Simulation summary

SevenNet-0 (machine-learned potential) predicts that CsLi2BiBr6 (#148) has a shear modulus (Hill average) of 4.11 GPa, a Young's modulus (Hill average) of 10.85 GPa, an elastic constant C11 of 18.40 GPa, an elastic constant C12 of 7.97 GPa, an elastic constant C13 of 6.00 GPa and an elastic constant C33 of 15.20 GPa.